Simulation summary

According to HSE, orthorhombic TmBO3 in Ama2, orthorhombic (remark: 4f levels left out) has a calculated minimum direct band gap of 7.19 eV. According to r²SCAN, rhombohedral Cs4SrSn3Se9 in R3, rhombohedral has a calculated minimum direct band gap of 2.12 eV. At the r²SCAN level, FeVO4 in I41md shows a calculated minimum direct band gap of 0.93 eV. In the lab, FeVO4 (phase I, P-1) shows a band gap of 2.1 eV. According to HSE, monoclinic Cs2BaI4 in Cc, monoclinic has a calculated minimum direct band gap of 4.77 eV.